| Compound | Space group | System | Method | Result |
|---|---|---|---|---|
| (010)-oriented monoclinic Ti2VN3 surface | #11 | 4.4 Å film | PBEsol | mean distance to the nearest neighbour 1.993 Å; distance between the film's outermost nuclei 2.912 Å; shortest distance between two atoms 1.931 Å |
| tetragonal Ti8CN3 | #115 | substitutional B impurity at the N site (B_{N}) (site 1 of 2), 1 in 6 | PBEsol | density of states within about 0.4 eV of the Fermi level 0.633 states/eV per atom |